First-principles data

monoclinic HfO2 (P21/c), Sc on Hf's site
functional: hybrid DFT (HSE06)
remark: not checked against measurements
lower limit of the stable charge states: -1 e

step HI* + Cl* → HCl* + I* on Ru(0001) with a preadsorbed Cl coverage of 7.9 nm⁻², lateral cell area: 1.02 nm²
functional: optB88-vdW//rev-vdW-DF2
remark: the same calculation in rev-vdW-DF2 missed its lab check on clean surfaces' barriers; the barrier may be too high, as the path starts above the reactants' lowest state; it binds differently on the clean surface
TS energy shift, covered minus clean surface, gas-referenced: 2.76 eV

Cl_O in a-InGaZnO4, O site with Ga–O = 1.92 Å and Zn–O = 1.94, 1.99, 2.06 Å before defect formation
functional: DFT (r2SCAN)
remark: a learned potential made the glass; not checked against measurements; one site in one model
reaction energy E_r for occupying the vacant O site from ½Cl2 (charge state going from 0 to +1, electron chemical potential at the CBM, negative if downhill): -2.75 eV
reaction energy E_r for occupying the vacant O site from ½Cl2 (charge state going from +2 to +1, electron chemical potential at the CBM, negative if downhill): -2.88 eV

parallel bilayer of ZrS2 on GaSe with its upper layer shifted 5/6 of the cell's long diagonal from AbbA AbC stacking, sites lettered from the bottom, anions in capitals, strained to a common lattice, AbbA BcA is at 1/3
functional: r2SCAN+rVV10
remark: not checked against measurements
relative energy (AbbA BcA stacking taken as zero): 45.73 meV per unit cell
distance from the top atomic plane of the lower layer to the bottom atomic plane of the upper layer: 3.497 Å
electrostatic potential of the top vacuum region relative to the bottom one: -99.7 mV